{"formula": "amorphous InGaZnO4 of low density (4.75 g/cm³)", "case": "O atom (bonded to 1 In, 1 Ga and 1 Zn; 2.91 Å from the defect) at interstitial H (charge -1; as H on metal; nearest metals Ga at 1.5 Å, Ga at 3.2 Å and In at 4.0 Å)", "xc": "LAK on r²SCAN geometries", "remark": "such values missed their lab check; a learned potential made the glass; usually not the lowest form at this charge", "¹⁷O C_Q [MHz]": 4.40}